Simulation summary

Task: estimate the r2SCAN+rVV10 result for As2K3Na2Rb (P3m1, No. 156).
Answer: in-plane electron effective mass m*_ab 0.15 m₀ and effective electron mass in the c direction 0.18 m₀